Calculated properties

formula  symmetry  theory  net magnetization [μ_B/atom]
SnCoTi10Sb4  I422  r²SCAN  0.10
MoKCs2Br6  Fm-3m  r²SCAN+U+rVV10  0.00
Ba2SrCr2O8  P1  r²SCAN+U  0.15
Re2K4OCl10  I4/mmm  r²SCAN+rVV10  0.00
CuAg2Te2S6  C2/m  r²SCAN  0.00
Sc3CoBi  P21/m  r²SCAN  0.00
Fe3W  Immm  r²SCAN  1.55
NpKTeSe  R3m  r²SCAN+rVV10  1.00